DFT results

Crystal  Symmetry  Case  Theory  Remark  Result
wurtzite-type GaN with yttrium substituted on 41.7% of the cation sites  -  zero external stress, random alloy modelled by one Ga₂₈Y₂₀N₄₈ SQS  r²SCAN  not checked against measurements  electromechanical coupling factor kt² 13.6 %
α-calcium fluoride  -  Va(Ca)–Va(F) complex, lowest-energy structure taken separately for each charge  HSE  not checked against measurements  relaxation volume in charge state 0 5.9 Å^3
Pd₂Si (palladium silicide)  P6̄2m, no. 189  hydrogen diffusing interstitially  PBEsol on rescaled r2SCAN geometries  not checked against measurements  E_m in the (001) plane (w/o ZPE) 0.20 eV; diffusion barrier in the (001) plane with r2SCAN zero-point correction 0.12 eV
reaction Al(EtCp)(CH3)* → Al(EtCp)* + CH3* on Al/Co-terminated CoAl(110)  -  -  rev-vdW-DF2  this method puts whole depositions too far uphill  ΔE_rxn (species adsorbed separately) 0.17 eV
bare ruthenium(0001)  -  reaction RuO4 → RuO3* + O* at a full inhibitor layer of butylphosphonic acid (bound by BuPO3H2 → PC4H10O3* + ½ H2; 5.7 per nm²), less one molecule per cell,, cell footprint 1.57 nm²  r2SCAN+rVV10  other bonds change too; the reference layer relaxed to a lower form  shorter of the two reacting Ru-O distances at the TS 1.94 Å; longer of the two Ru-O distances involved in the reaction at the transition state 2.17 Å; reacting ruthenium–ruthenium internuclear distance in the activated complex 2.63 Å
Si (Fd-3m) with Tl on 3.12% of the Si sites (1.5×10²¹ cm⁻³)  -  periodic array of neutral dopants, at the undoped r2SCAN lattice, no spin-orbit coupling  r²SCAN  the same calculation in HSE06 missed its lab check  calculated Δ(E_C − E_V) of the pristine host with the same density p of jellium-compensated holes 0.032 eV; hole effective mass from the plasma frequency (undoped host in jellium, same p) 0.396 m₀; unscreened plasma frequency ħω_p (undoped host, same hole density, compensating jellium) 2.32 eV
Zn-doped m-ZrO₂ (P21/c), 3.12 cat% Zn, with 1.56% compensating O vacancies  -  polar-phase (001) in-plane lattice, ε_∥ = -2%, this phase in its lowest-energy epitaxial orientation, single quasirandom Zr₃₁ZnO₆₃ supercell  r²SCAN  not checked against measurements  calculated bandgap (counting any defect levels) 4.15 eV
amorphous InGaZnO₄ with a surface OH density of 6.9 nm⁻²  -  Si atom (in Cl3Si; bonded to 3 Cl, and to O of the surface) of reacted SiCl4 (split into Cl3Si (on O) and Cl (on Ga)), surface coverage 0.86 nm⁻²  r2SCAN on r2SCAN+rVV10 geometries  one small patch, and a learned potential made the glass; the surface is metastable, as it has a lower form; other products may be lower  initial-state Bader charge of Si (no core hole) 2.98 e; Bader charge on Si in the core-hole state, including the charge of the hole 2.64 e; change in adsorbate Bader electron population from the ground state to the core-hole state (overestimates electron transfer) 0.31
a-In–Ga–Zn–O with cation ratio In:Ga:Zn = 3:1:1  -  O atom (neighbours In at 2.01 Å (which has 5 O), In at 2.08 Å (6 O), In at 2.16 Å (5 O); 2.69 Å from the defect) at an O vacancy (charge +2; the missing O was bonded to 2 In and 2 Zn; nearest metals Zn at 2.2 Å, In at 2.4 Å, In at 2.5 Å, Zn at 2.7 Å and Ga at 3.4 Å)  HSE06 on r2SCAN geometries  such values missed their lab check; a learned potential made the glass  ¹⁷O quadrupolar coupling constant C_Q 5.11 MHz; η (EFG) 0.52
gas-phase reaction e + CH₂FCH₂F → CH₂FCH₂ + F⁺ + 2e  -  parent molecule: 1,2-difluoroethane  PBE0-D3(BJ)//ωB97X-D3(BJ)  -  E_th (thermochemical, 0 K) 22.08 eV
gas-phase dissociation Te(iPr)F → Te(iPr) + F  -  -  r2SCAN-D4//ωB97X-D3(BJ)  not checked against measurements; a structure keeps a stray imaginary mode  bond dissociation energy (BDE) at 0 K 3.57 eV
zinc blende AlN with Sc on 8.33% of the cation sites  -  stress-free, one quasi-random Al44Sc4N48 cell  GGA-PBEsol  -  a 4.416 Å
wurtzite-type Al₀.₈₃Sc₀.₁₇N with lanthanum substituted on 8.33% of the cation sites  -  zero stress, single Al₃₆Sc₈La₄N₄₈ SQS, homogeneous polarization switching via the nonpolar h-BN-like phase  GGA-PBEsol  not checked against measurements  ferroelectric switching barrier 162.9 meV per formula unit; reaction energy of polarization switching, E_final − E_initial, without dopant rearrangement 5.9 meV per formula unit; P_sp (half the switching charge along c) 114.8 μC/cm²
elementary step *SiHF₂ → *SiHF + *F on the Si/Ti-terminated (131) facet of TiSi₂ (C54 structure, a < b < c)  -  -  harmonic transition-state theory on r2SCAN+rVV10//rev-vdW-DF2  the same calculation in rev-vdW-DF2 missed its lab check on barriers  200 °C forward rate constant, log10(k/s⁻¹) 10.9; 300 °C forward rate constant, log10(k/s⁻¹) 11.3; 400 °C forward rate constant, log10(k/s⁻¹) 11.5; log10(k_rev/s⁻¹) at 300 °C, per site at unit coverages 7.7
*SiH₂N(CH₃)₂ → *N(CH₃)₂ + *SiH₂ on the Si-terminated (110) facet of Mo₃Si  -  -  harmonic transition-state theory on rev-vdW-DF2  this method missed its lab check on barriers; further bonds break past the saddle  200 °C forward rate constant, log10(k/s⁻¹) 6.3; 300 °C forward rate constant, log10(k/s⁻¹) 7.7; 400 °C forward rate constant, log10(k/s⁻¹) 8.6; log10(k_rev/s⁻¹) at 300 °C, per site at unit coverages 9.5
Ru(chd)(CO) adsorbed on Al-terminated RuAl(100)  -  chd: 1,3-cyclohexadiene  rev-vdW-DF2  this method missed its lab check  ΔE_f [Ru(s), CH₄(g), H₂O(g), H₂(g) reference] 6.13 eV